Computed values

We ran LDA on a tin atom occupying an aluminum lattice site (Sn_Al) (next to 8 Al and 4 Ti) in TiGaAl (space group I-4m2, no. 119) (1 out of 8) (remark: doubtful: it includes the strain energy of another functional's geometry) and found that its substitution energy E_sub is 0.9 eV.